{"formula": "a-InGaZnO4 (cooling rate 270 K/ps)", "case": "O atom (bonded to 2 In, 1 Ga and 1 Zn at 1.88 to 2.36 Å), pristine, quenched model 7", "xc": "r2SCAN meta-GGA", "remark": "such values missed their lab check; a learned potential made the glass", "quadrupole coupling C_Q of ¹⁷O [MHz]": 2.74, "field-gradient asymmetry η": 0.37}